Calculated properties

AuAg2Sn in I-4m2, (100) surface, 6.5 Å film; r2SCAN; density of states within about 0.2 eV of the Fermi level: 0.336 states/eV per atom
NaBC in P-6m2; DD-RSH-CAM (remark: doubtful: the step to a band edge, which was taken from another method's bands, may not hold here); calculated widest gap near the Fermi level: 1.053 eV; calculated gap between filled and empty levels: 1.053 eV
TaV2Ge6(001) surface in C222, film thickness 6.6 Å; HSE06; work function: 4.3 eV
GeSiC3 in Cm, tin atom occupying a carbon lattice site (Sn(C)) (site 6 of 6), substituted fraction x = 1/18; SCAN+rVV10; density of states within about 0.4 eV of the Fermi level: 0.100 states/eV per atom